Calculated properties

A $\mathrm{v_{Ti}}^{0}$ center in cubic TiNi$_{5}$ (F-43m) (24-atom supercell) was studied in DFT (LDA), where its density of electronic states g(E) within roughly 0.4 eV on either side of the Fermi level equals 1.344 states/eV per atom. The (001) surface of monoclinic ZrO$_{2}$ (P2$_{1}$/c) (8.0 Å thick film) was studied in DFT-PBE, where its conduction band minimum below the vacuum level equals 3.18 eV. As measured, ZrO2 (phase not stated) has an electron affinity of 2.4 eV. Within DFT-PBEsol, a $\mathrm{Zr_{i}}^{0}$ center in alpha-Zr (P6$_{3}$/mmc) (36-atom supercell) is found to have a largest host-atom relaxation distance of 0.416 Å. Within RPBE, the (100) surface of orthorhombic VIrO$_{4}$ (Cmmm) (6.3 Å thick film) is found to have a WF of 5.83 eV. The (100) surface of CaRuO3 (Pnma) (8.3 Å film) was studied in DFT-PBEsol, where its average distance from each atom to its closest neighbor equals 1.999 Å, its distance between the top and bottom atomic planes of the slab equals 7.482 Å and its minimum nearest-neighbour distance equals 1.838 Å. Within DFT-PBEsol, a $\mathrm{Al_{Ti}}$ center in cubic TiSnO$_{4}$ (F-43m) (1 out of 4) is found to have a cell parameter a of 8.567 Å, a mean dopant-site bond length (CN = 4) of 1.737 Å and a relative variation of the volume per atom of -1.398 %. monoclinic Al$_{3}$Ga$_{3}$As$_{4}$Sb$_{2}$ (Cm) was studied in SCAN (remark: doubtful: it includes the strain energy of another functional's geometry), where its enthalpy of formation equals -0.35 eV/atom. Within DFT-PBEsol, AgCu2Sn (Cmcm) is found to have a density of electronic states g(E) within roughly 0.4 eV on either side of the Fermi level of 0.283 states/eV per atom. Within r2SCAN+D3(BJ), a $\mathrm{Br_{Se}}$ center in orthorhombic WMo$_{3}$S$_{6}$Se$_{2}$ (Pmm2) (1 out of 4) is found to have a substitutional energy of 1.11 eV. A $\mathrm{Ga_{Si}}$ center (next to 5 Si and 5 W) in orthorhombic TaW$_{3}$Si$_{8}$ (Fmmm) (1 out of 16) was studied in DFT (r2SCAN), where its density of electronic states g(E) within roughly 0.4 eV on either side of the Fermi level equals 0.237 states/eV per atom. The (001) surface of rock-salt NbC (Fm-3m) (9.0 Å film) was studied in DFT-PBEsol, where its density of electronic states g(E) within roughly 0.2 eV on either side of the Fermi level equals 0.415 states/eV per atom. A $\mathrm{v_{Hg}}^{0}$ center in tetragonal Mg$_{6}$HgSn (P4/mmm) (32-atom supercell) was studied in DFT-PBE, where its average displacement of first-nearest-neighbor atoms away from the defect site equals 0.011 Å and its largest host-atom relaxation distance equals 0.058 Å. Within DFT-PBE, an isolated sheet of CrOCl is found to have a cell parameter a of 3.209 Å, a unit-cell edge length b of 3.882 Å, an average distance from each atom to its closest neighbor of 2.106 Å, a vertical distance between the top and bottom atoms of 5.099 Å and a mean Cr–neighbor distance (4 nearest neighbors) of 2.016 Å. Within DFT (r2SCAN), a $\mathrm{Tl_{Sn}}$ center in orthorhombic ordered Sn$_{0.125}$Ge$_{0.875}$ (Amm2) (1 out of 4) is found to have a cell parameter a of 4.080 Å, a unit-cell edge length b of 8.204 Å, a c of 11.67 Å, a mean dopant-site bond length (CN = 4) of 2.602 Å and a relative variation of the volume per atom of 0.277 %. cubic Zn$_{3}$As$_{2}$P$_{4}$ (P-43m) was studied in DFT (r2SCAN), where its calculated bandgap equals 0.00 eV. The (11-20) surface of trigonal ordered Cd$_{0.5}$Zn$_{0.5}$S (P3m1) (7.9 Å thick film) was studied in MS2, where its ionization energy equals 6.30 eV. trigonal Ge$_{2}$Sn (P-3m1) was studied in DFT-PBEsol, where its density of electronic states g(E) within roughly 0.4 eV on either side of the Fermi level equals 0.172 states/eV per atom. A $\mathrm{Ni_{Fe}}$ center in tetragonal SrFeCO$_{2}$ (P4/mmm) (1 out of 6) was studied in DFT-PBE, where its substitutional energy equals 1.17 eV. The (100) surface of monoclinic RuNiGeSi (P2$_{1}$) (9.4 Å thick film) was studied in DFT-PBE, where its surface energy σ equals 1.48 J m⁻². Within HSE06@PBE, an isolated sheet of orthorhombic Ge$_{2}$PBr (Pmn2$_{1}$) (2-layer stack) is found to have a calculated bandgap of 1.63 eV. rhombohedral Ca$_{3}$MgTe$_{8}$ (R-3) was studied in DFT-PBE, where its calculated bandgap equals 1.70 eV. A $\mathrm{v_{Mg}}^{0}$ center (site 2 of 2) in orthorhombic CaMg$_{3}$H$_{8}$ (Immm) (relative to the pure elements, supercell of 24 atoms) was studied in optB86b-vdW (remark: doubtful: it includes the strain energy of another functional's geometry), where its defect formation enthalpy ΔH$_{f}$ equals 3.32 eV. chalcopyrite CdGeAs2 (I-42d) was studied in DFT (LDA), where its enthalpy of formation equals -0.06 eV/atom. Measurements on it find a formation enthalpy of -64.8 kJ/mol. A $\mathrm{C_{N}}$ center in δ-HfN (1 out of 16) was studied in DFT-PBE, where its cell parameter a equals 4.549 Å, its mean dopant-site bond length (CN = 6) equals 2.255 Å and its relative variation of the volume per atom equals 0.465 %.